Within HSE06//r2SCAN+rVV10, the reaction 1/2 F2(g) → F(surface) on diamond(100)(2×1) + 4.0 F/nm², adsorbed on the bare symmetric-dimer surface (1.01 nm² surface cell) (remark: r2SCAN+rVV10 missed its lab check on metals; r2SCAN+rVV10's magnetism here may be an artefact) is found to have a mean reaction energy (from zero up to this coverage) of -3.92 eV and a mean reaction energy (from 2.0 per nm² up to this coverage) of -3.92 eV. Within ωB97M-V//ωB97X-D3(BJ), the gas-phase dissociative electron attachment e⁻ + GaMe(NCO) → Ga(NCO) + CH3⁻ (remark: not checked against measurements) is found to have a thermochemical threshold energy at 0 K of 0.82 eV.